Calculated properties

DFT (r2SCAN) predicts that Ru9Pt [P-6m2] (at 1.5 GPa) has an average volume per atom of 13.6 Å³/atom.